DFT results

Crystal, Space group, System, Theory, Unrelaxed defect formation energy [eV]
KHoC2O6, No. 15, "neutral V(Ho), holmium-rich environment", r2SCAN, 15.76
PbPd2Dy2, No. 127, "neutral V(Pb), lead-rich environment", r2SCAN, 2.32
Al2Ti5C3 MAX phase, -, "neutral V(Ti), 6c site (0, 0, 0.28), under Ti-rich conditions", r2SCAN, 5.96
CuBiO3, No. 62, "neutral V(Bi), bismuth-rich environment", r2SCAN, 8.46